DFT results

[DFT (PBEsol)] Sn₂BaTe₃ [P3̄m1], P3̄m1 configuration, 17% heteroatomic pairs: energy measured from that of the P3̄m1 ordering with an unlike-pair fraction of 33% = -12.65 meV per atom
[DFT (PBEsol)] TiWNb₂O₈ [Cmmm] (remark: without LO-TO splitting): highest Γ-point phonon frequency = 688 1/cm
[DFT (PBEsol)] Ni₆CoFe [Cmcm]: magnetic moment per atom = 1.04 μB per atom
[DFT (r2SCAN)] GaInB₂As₄ [Cm], 10 GPa: median optical excitation energy = 4.647 eV
[DFT-LDA] SnCa₆SiO₂ [P4/mmm], P4/mmm configuration, 33% heteroatomic pairs: calculated E_gap = 0.00 eV
[HSEsol] Au₄Ti [I4/m], +1% (001) biaxial strain: elastic strain energy = 0.390 meV per atom, mean in-plane stress σ∥ (positive = tensile) = 0.467 GPa
[DFT (PBEsol)] ZnLiNaS₂ [I4̄m2]: V/N = 18.3 Å³ per atom
[DFT (r2SCAN)] TaTi3C2V2 [Pmm2]: crystal density = 6.605 g cm⁻³, mean distance to the closest neighbouring atom = 2.267 Å, cell parameter a = 2.878 Å, lattice constant b = 5.525 Å, c lattice constant = 7.121 Å, mean bond length between the V site and its 10 nearest neighbours = 2.852 Å